DFT results

ordered HgSe$_{0.8}$Te$_{0.2}$ in R3m, uniaxial strain ∥ [0001]: -2.4%
functional: DFT-r2SCAN
wavenumber of the lowest-lying optical phonon at the Brillouin zone centre (negative if imaginary): 13.81 cm⁻¹

AuO2F6 in P-1
functional: HSE06+D3(BJ)
wavenumber of the lowest-lying optical phonon at the Brillouin zone centre (negative if imaginary): 38.98 cm⁻¹

CuBrCl in P2$_1$/m, with the lattice vectors of AgBrCl
functional: r²SCAN+D3(BJ)
wavenumber of the lowest-lying optical phonon at the Brillouin zone centre (negative if imaginary): 35.85 cm⁻¹

Zr4CN3 in I4/mmm
functional: DFT-PBEsol
wavenumber of the lowest-lying optical phonon at the Brillouin zone centre (negative if imaginary): 158.7 cm⁻¹
phonon-limited basal-plane resistivity at 300 K: 11.51 micro-ohm cm
300 K lattice-scattering resistivity along c: 19.24 micro-ohm cm
λ$_{ep}$: 0.532
average distance an electron travels between collisions at 300 K: 7.516 nm

PbLaAgSeTe$_2$ in Cmcm
functional: DFT-PBEsol
wavenumber of the lowest-lying optical phonon at the Brillouin zone centre (negative if imaginary): 11.44 cm⁻¹

yttrium sulfide in P$\bar{3}$m1
functional: HSE12
wavenumber of the lowest-lying optical phonon at the Brillouin zone centre (negative if imaginary): 92.37 cm⁻¹

Ba$_3$NF$_3$ in Pm$\bar{3}$m
functional: DFT-PBEsol
remark: doubtful: two programs disagree under PBEsol
wavenumber of the lowest-lying optical phonon at the Brillouin zone centre (negative if imaginary): -195.5 cm⁻¹

thortveitite-type lutetium pyrosilicate, under 12 GPa
functional: DFT-PBEsol
wavenumber of the lowest-lying optical phonon at the Brillouin zone centre (negative if imaginary): 85.71 cm⁻¹
mean high-frequency relative permittivity: 3.393
long-wavelength refractive index n$_∞$ averaged over polarisation directions: 1.842
measured: Lu2Si2O7 (C2/m): refractive index = 1.74 (Ce-doped)